Computed values

We ran v2-sregTM on LiYS2 (P3m1) and found that its hole mass (harmonic mean over directions) is 0.634 m_e.